First-principles data

| Compound | Symmetry | System | Functional | Remark | Work function [eV] |
|---|---|---|---|---|---|
| RbMoTeO6 | P312 | (11-20) slab, 5.3 Å film | GGA-PBEsol | doubtful: the cell's symmetry or starting geometry may have kept it from a lower structure | 5.31 |
| Y2Ni2Sn | - | (010)-oriented film, about 11 Å thick | r²SCAN | - | 3.81 |